Simulation summary

With rev-vdW-DF2, we obtain for Ta(CO)$_{3}$ adsorbed on the Al-terminated Al$_{3}$Ta(110) surface a minimum bond length from adsorbed-species tantalum to surface aluminum of 2.63 angstrom, a tantalum–carbon bond length in the adsorbate of 2.07 angstrom and a carbon–oxygen bond length in the adsorbate of 1.17 angstrom.